DFT results

With rev-vdW-DF2//r2SCAN+rVV10, we obtain for the reaction Al(HCOO)3* → Al vacancy + Al(HCOO)3(g) at a top Al atom (originally bonded to 5 F) on AlF₃ in the amorphous phase (A = 1.39 nm² per surface cell) (remark: not checked against measurements; one site of one small amorphous model) a desorption energy (E_des) of the etch product of 3.76 eV.

Calculations on the reaction Ni(OH)* + Cl* → Ni vacancy + NiCl(OH)(g) at a top Ni atom (originally bonded to 5 Cl) on (10-14) surface of NiCl₂ (A = 1.44 nm² per surface cell) with rev-vdW-DF2//r2SCAN+rVV10 (remark: not checked against measurements) yield a desorption energy (E_des) of the etch product of 3.00 eV.

Calculations on the reaction AlI* + 2 F* → Al vacancy + AlF2I(g) at a top Al atom (originally bonded to 3 O and 3 F) on fluorinated α-phase Al₂O₃(0001) with 15.3 F per square nanometre (A = 1.37 nm² per surface cell) with RPBE//r2SCAN+rVV10 (remark: not checked against measurements) yield a desorption energy (E_des) of the etch product of 0.63 eV.

Calculations on the reaction Zr(acac)* + 3 F* → Zr vacancy + ZrF3(acac)(g) at a top Zr atom (originally bonded to 6 F) on (100)-oriented β-ZrF₄ surface (A = 1.54 nm² per surface cell) with rev-vdW-DF2//r2SCAN+rVV10 (remark: not checked against measurements) yield a desorption energy (E_des) of the etch product of 3.32 eV.

Calculations on the reaction Hf(CH3CN)* + 4 F* → Hf vacancy + HfF4(CH3CN)(g) at a top Hf atom (originally bonded to 6 F) on (100) surface of HfF₄ (A = 1.52 nm² per surface cell) with HSE06-D3(BJ)//r2SCAN+rVV10 (remark: not checked against measurements) yield a desorption energy (E_des) of the etch product of 4.06 eV.

With RPBE//r2SCAN+rVV10, we obtain for the reaction GaCl3(CO)* + 3 H* (on O) → Ga vacancy holding 3 H + GaCl3(CO)(g) at a top Ga atom (originally bonded to 3 O) on bare beta-Ga₂O₃(010) (A = 1.37 nm² per surface cell) (remark: not checked against measurements; a state may be metastable; the surface is metastable, as it has a lower form) a desorption energy (E_des) of the etch product of 0.84 eV.

Calculations on the reaction Hf(DME)* + 4 Cl* → Hf vacancy + HfCl4(DME)(g) (DME = 1,2-dimethoxyethane) at a top Hf atom (originally bonded to 4 O and 3 Cl) on Cl-terminated m-HfO₂(-111) (9.2 Cl nm⁻²) (A = 1.31 nm² per surface cell) with rev-vdW-DF2//r2SCAN+rVV10 (remark: not checked against measurements; includes the strain of a crowded layer; may include a rearrangement of the surface) yield a desorption energy (E_des) of the etch product of 1.34 eV.

Calculations on the reaction Ga(hfac)2* + F* → GaF(hfac)2(g) at the added Ga atom (originally bonded to 6 F) on GaF₃(01-12) with an extra GaF₃ formula unit (A = 2.01 nm² per surface cell) with r2SCAN+rVV10 (remark: not checked against measurements) yield a desorption energy (E_des) of the etch product of 3.23 eV.